Simulation summary

At the rigid-ion Morse (force field) level, BaAl2ZrO6 (P4/mmm) shows a volume of 11 Å³ per atom. According to LAK, sodium lanthanum titanate (NaLaTi2O6) (Imm2) (remark: doubtful: it includes the strain energy of another functional's geometry) has a formation energy of -3.4 eV per atom. According to GGA-PBE, Ba2CaTa3O9 (P4/mmm) (remark: doubtful: it includes the strain energy of another functional's geometry) has a formation energy of -2.9 eV per atom. At the rev-vdW-DF2 level, SnGe3Se4 (Pm) (-1% strain applied along the [100] axis) shows a volume of 24 Å³ per atom.